Within HSE06, monoclinic Cd3Zn3S4Se2 [C2, #5] is found to have a shortest distance between two atoms of 2.363 Å. Within LDA, CaYPd4Al2 [P-6m2] (remark: doubtful: it includes the strain energy of another functional's geometry) is found to have a formation energy of -0.87 eV/atom.